- Zr at the [-111] Σ13 (431) symmetric tilt grain boundary in bcc Mo, Mo substitutional site, 3.5 Å off the boundary plane, 1 solute/1.01 nm²: r2SCAN (remark: this method missed its lab check) segregation energy from a substitutional site in bulk Mo (negative if bound) 0.06 eV